Computed values

Calculations on a C atom (in C6H6N; bonded to H and 2 C, and to Mo of the surface; C-C 1.43 to 1.46 Å, C-surface Mo 2.25 Å; one of 2 alike) of the adsorbed product of the step aniline → NHPh* + H* (aniline dissociates at a bond to H) on bare Mo(110) slab (coverage 0.89 per nm²) with RPBE ΔSCF on r2SCAN+rVV10 geometries (remark: its lab check passed, but had no case like this; the product may have lower forms) yield a core-level C 1s binding energy (from the Fermi level, calibrated to one measured line) of 283.96 eV.